{"compound": "Fe", "space_group": "Im-3m", "system": "⟨100⟩ edge dislocation, dislocation with b = ⟨100⟩ lying along ⟨011⟩ in the (011) slip plane, periodic dipole model, 19 Å between cores", "method": "r²SCAN on RPBE geometries", "remark": "not checked against measurements", "dislocation line energy (core + elastic) [eV/Å]": 1.161}
{"compound": "BN", "space_group": "F-43m", "system": "Lomer edge dislocation, b = 1/2⟨110⟩, ξ ∥ ⟨110⟩, (001) glide plane, most favourable core geometry identified, periodic array of dipoles with cores spaced 11 Å", "method": "HSE06 on r²SCAN geometries", "remark": "not checked against measurements; the crystal between the cell's cores is strongly sheared", "average dislocation energy per unit length for the boron and nitrogen cores, core and elastic terms included [eV/Å]": 3.664}
{"compound": "Si", "space_group": "Fd-3m", "system": "Frank partial of vacancy type, Burgers vector b = 1/3⟨111⟩, dislocation line ∥ ⟨110⟩, stacking fault plane (111), most stable core found, periodic dipole array, core–core distance 16 Å", "method": "HSE06 on r²SCAN geometries", "remark": "not checked against measurements; a split core, whose energy depends on the cell", "line energy (core, elastic and stacking fault parts, mean of two unlike cores) [eV/Å]": 0.996}
{"compound": "Pt", "space_group": "Fm-3m", "system": "1/2⟨110⟩ 60° dislocation, Burgers vector 1/2⟨110⟩, line along ⟨110⟩, glide plane (111), dipole array with cores 22 Å apart", "method": "r²SCAN on PBEsol geometries", "remark": "not checked against measurements", "dislocation line energy (core + elastic) [eV/Å]": 0.727}